DFT results

compound & symmetry & method & area fraction of {0001} facets in the Wulff shape [%] \\
\hline
Ta$_3$Te$_4$ & P6$_3$/m & r²SCAN & 0.0 \\
RuSc$_6$Te$_2$ & P$\bar{6}$2m & r²SCAN & 0.4 \\